formula, space group, case, method, remark, result
monoclinic ZrO2, -, "defect pair of substitutional silicon on the zirconium site and an interstitial hydrogen atom, charge 0, spin 1/2, about C1 symmetry, nucleus: O with 3 Zr at 2.10 to 2.20 Å, 2.63 Å from the atom with the most spin", HSE06, this charge is never the stable one, isotropic ¹⁷O hyperfine coupling a -21.2 MHz; axial ¹⁷O hyperfine coupling b (A∥ = a + 2b) -4.21 MHz; quadrupole coupling eQVzz/h of ¹⁷O 0.92 MHz; field-gradient asymmetry η 0.69; net spin on the atom (in its Voronoi cell) 0.035 electrons; net s spin on the atom (in its PAW sphere) 0.002 electrons
ordered Hf0.5Zr0.5O2, Pc, "substitutional cobalt on the hafnium site, polar orthorhombic phase, Hf and Zr in alternate (001) planes, charge -3, spin 1, about C1 symmetry, nucleus: O with 2 Zr at 2.09 to 2.14 Å and 1 Hf at 2.16 Å, 2.42 Å from the atom with the most spin", HSE06, -, isotropic ¹⁷O hyperfine coupling a -8.55 MHz; axial ¹⁷O hyperfine coupling b (A∥ = a + 2b) -1.36 MHz; quadrupole coupling eQVzz/h of ¹⁷O -1.13 MHz; field-gradient asymmetry η 0.69; net spin on the atom (in its Voronoi cell) 0.011 electrons; net s spin on the atom (in its PAW sphere) 0.002 electrons
alpha-Al2O3, R-3c, "Hf on Al's site next to a vacancy of Al, charge +1, spin 3/2, about C1 symmetry, nucleus: O with 4 Al at 1.85 to 2.09 Å, 2.31 Å from the atom with the most spin", r2SCAN on HSE06 geometries, the ground state is unsure; in a test radical the isotropic part was over 25% off the all-electron value, isotropic ¹⁷O hyperfine coupling a -12.3 MHz; axial ¹⁷O hyperfine coupling b (A∥ = a + 2b) -8.31 MHz
beta-Ga2O3, -, "defect pair of substitutional lithium on the gallium site and substitutional sulfur on the oxygen site, charge +1, spin 1/2, on the Ga site with 4 O at a mean 1.84 Å and the O site with 3 Ga at a mean 1.91 Å, about C1 symmetry, nucleus: O with 1 S at 1.59 Å, 1 Ga at 1.94 Å and 1 Li at 1.94 Å, 1.59 Å from the atom with the most spin", r2SCAN on HSE06 geometries, this charge is never the stable one; in a test radical the isotropic part was over 25% off the all-electron value, isotropic ¹⁷O hyperfine coupling a -21.9 MHz; axial ¹⁷O hyperfine coupling b (A∥ = a + 2b) -24.6 MHz
HfO2, Pca21, "substitutional lutetium on the hafnium site, charge +1, spin 1, about C1 symmetry, nucleus: O with 3 Hf at 2.05 to 2.29 Å, 2.36 Å from the atom with the most spin", DD-PBE0 on HSE06 geometries, "a lower, rearranged state exists; the electron may be partly the host's own", isotropic ¹⁷O hyperfine coupling a -18.2 MHz; axial ¹⁷O hyperfine coupling b (A∥ = a + 2b) -24.4 MHz; quadrupole coupling eQVzz/h of ¹⁷O -5.07 MHz; net spin on the atom (in its Voronoi cell) 0.300 electrons
cubic Y2O3, -, "defect pair of substitutional silicon on the yttrium site and an interstitial hydrogen atom, charge +1, spin 1/2, on the Y site with 6 O at a mean 2.28 Å, about C1 symmetry, nucleus: O with 1 Si at 1.66 Å and 3 Y at 2.37 to 2.68 Å, 1.66 Å from the atom with the most spin", r2SCAN on HSE06 geometries, this charge is never the stable one; in a test radical the isotropic part was over 25% off the all-electron value, isotropic ¹⁷O hyperfine coupling a -43.6 MHz; axial ¹⁷O hyperfine coupling b (A∥ = a + 2b) -8.25 MHz
hafnon (HfSiO4), -, "defect pair of substitutional boron on the silicon site and silicon on the hafnium site, charge 0, spin 1/2, about C1 symmetry, nucleus: O with 1 Si at 1.59 Å and 1 Hf at 2.00 Å, 2.12 Å from the atom with the most spin", PBEsol on HSE06 geometries, "a lower, rearranged state exists", isotropic ¹⁷O hyperfine coupling a -62.8 MHz; axial ¹⁷O hyperfine coupling b (A∥ = a + 2b) -46.3 MHz; quadrupole coupling eQVzz/h of ¹⁷O 4.01 MHz; net spin on the atom (in its Voronoi cell) 0.283 electrons
α-quartz SiO2, -, "defect pair of substitutional germanium on the silicon site and substitutional sulfur on the oxygen site, charge +1, spin 1/2, about C1 symmetry, nucleus: O with 1 Si at 1.63 Å and 1 Ge at 1.72 Å, 3.0 Å from the atom with the most spin", PBEsol on HSE06 geometries, -, isotropic ¹⁷O hyperfine coupling a -3.95 MHz; axial ¹⁷O hyperfine coupling b (A∥ = a + 2b) -7.01 MHz; quadrupole coupling eQVzz/h of ¹⁷O -6.14 MHz; net spin on the atom (in its Voronoi cell) 0.042 electrons
wurtzite ZnO, P63mc, "Ag on Zn's site next to N on O's site, charge +3, spin 1/2, about Cs symmetry, nucleus: O with 1 N at 1.23 Å, 1.23 Å from the atom with the most spin", DD-PBE0 on HSE06 geometries, -, isotropic ¹⁷O hyperfine coupling a -30.3 MHz; axial ¹⁷O hyperfine coupling b (A∥ = a + 2b) -42.1 MHz; quadrupole coupling eQVzz/h of ¹⁷O -6.62 MHz; net spin on the atom (in its Voronoi cell) 0.352 electrons
α-quartz GeO2, P3121, "F on O's site next to interstitial H, charge +1, spin 1/2, about C1 symmetry, nucleus: O with 2 Ge at 1.75 to 1.76 Å, 1.76 Å from the atom with the most spin", r2SCAN on HSE06 geometries, this charge is never the stable one; in a test radical the isotropic part was over 25% off the all-electron value, isotropic ¹⁷O hyperfine coupling a -45.3 MHz; axial ¹⁷O hyperfine coupling b (A∥ = a + 2b) -20.0 MHz
bixbyite In2O3, -, "substitutional iridium on the indium site, charge +2, spin 1, on the In site with 6 O at a mean 2.18 Å, about Ci symmetry, nucleus: O with 4 In at 2.10 to 2.28 Å, 4.01 Å from the atom with the most spin, mean of 2 alike", r2SCAN on HSE06 geometries, in a test radical the isotropic part was over 25% off the all-electron value, isotropic ¹⁷O hyperfine coupling a -5.03 MHz; axial ¹⁷O hyperfine coupling b (A∥ = a + 2b) -1.48 MHz
rutile SnO2, P42/mnm, "substitutional manganese on the tin site, charge 0, spin 3/2, about D2h symmetry, nucleus: O with 1 Mn at 1.96 Å and 2 Sn at 2.09 Å, 1.96 Å from the atom with the most spin, mean of 2 alike", r2SCAN on HSE06 geometries, in a test radical the isotropic part was over 25% off the all-electron value, isotropic ¹⁷O hyperfine coupling a 0.22 MHz; axial ¹⁷O hyperfine coupling b (A∥ = a + 2b) 2.48 MHz
periclase (MgO), -, "defect pair of substitutional sodium on the magnesium site and a missing magnesium atom, charge +1, spin 2, about C2v symmetry, nucleus: O with 6 Mg at 2.07 to 2.14 Å, 5.01 Å from the atom with the most spin, mean of 4 alike", r2SCAN on HSE06 geometries, in a test radical the isotropic part was over 25% off the all-electron value, isotropic ¹⁷O hyperfine coupling a -1.03 MHz; axial ¹⁷O hyperfine coupling b (A∥ = a + 2b) -1.60 MHz